Simulation summary

Task: estimate the DFT-PBE result for hcp lutecium.
Answer: density of states within about 0.2 eV of the Fermi level 1.732 states/eV per atom and mean Fermi velocity 2.913 10⁵ m/s

Task: estimate the DFT-PBEsol result for Zr2GaBi(010) surface [#38] (3.9 Å film).
Answer: density of states within about 0.2 eV of the Fermi level 1.310 states/eV per atom

Task: estimate the DFT-PBEsol result for CrTiHfN3(110) surface [#107] (8.6 Å film).
Answer: density of states within about 0.2 eV of the Fermi level 0.253 states/eV per atom, spin polarisation near the Fermi level -18.80 % and largest spin moment on one atom 2.590 μB

Task: estimate the DFT-PBEsol result for the (010) surface of W3GeSi5 [Fmm2] (20.7 Å film).
Answer: density of states within about 0.2 eV of the Fermi level 0.369 states/eV per atom

Task: estimate the DFT-PBEsol result for the (10-10) facet of breithauptite (nickel monoantimonide) (13.7 Å film).
Answer: density of states within about 0.2 eV of the Fermi level 0.643 states/eV per atom

Task: estimate the DFT-PBEsol result for a (101)-oriented film of ditantalum silicide (about 10 Å thick, with Pb for the outermost Si).
Answer: density of states within about 0.2 eV of the Fermi level 0.748 states/eV per atom

Task: estimate the DFT-PBEsol result for BeCo [#221].
Answer: density of states within about 0.2 eV of the Fermi level 0.968 states/eV per atom, mean Fermi velocity 3.437 10⁵ m/s, spin polarisation near the Fermi level -50.71 % and largest spin moment on one atom 0.365 μB

Task: estimate the PW91 result for HfZrC2(11-20) surface [#187] (6.7 Å film).
Answer: density of states within about 0.2 eV of the Fermi level 0.574 states/eV per atom